compound & case & theory & remark & q_stable at EF = EV(monolayer WSe2) [e] & net charge of the most stable defect state when the Fermi level is aligned with the CBM of the WSe2 monolayer [e] \\
\hline
interstitial H near the interface of amorphous Al2O3 on monolayer WSe2 & 3.3 Å into the amorphous Al2O3 from interface 2, bonded to 1 O at charge +1, bonded to 2 Al at charge -1 & HSE06+D3(BJ) & one site in one model; shallow levels aren't counted; includes a wider rearrangement of the stack & 1 & -1 \\